DFT results

formula; space group; functional; ΔEf [eV per atom]
Ga3BP4; R3m; DFT (PBEsol); -0.23